crystal, space group, method, remark, ΔE_mix vs. I4̄ MgZn₄Te₅ and I4̄ MgCd₄Te₅ [meV/atom]
MgZn₃CdTe₅, P1, HSE06, doubtful: it includes the strain energy of another functional's geometry, 2.319